First-principles data

Within r2SCAN + SOC, Zr3Fe8Al [P3m1] is found to have a magnetocrystalline anisotropy coefficient of 0.058 MJ/m³, a MAE of 0.0078 meV per magnetic atom and a spin part of the magnetisation of 1.01 T. C2H8N10O4 [P21/c, no. 14] was studied in HSE06, where its calculated electronic band gap equals 4.77 eV. Within r2SCAN, AlHfPt2 [P63/mmc, no. 194] is found to have a DOS at the Fermi level (SOC included) of 0.39 per eV per atom and a cohesion energy calculated with SO coupling of 6.20 eV/atom. Within r2SCAN, Ru4FeTa5 [P4/mmm, no. 123] is found to have a principal EFG component V_zz at the Fe site of 3.59 ×10²¹ V/m² and an iron electric field gradient (EFG) asymmetry parameter of 0.00.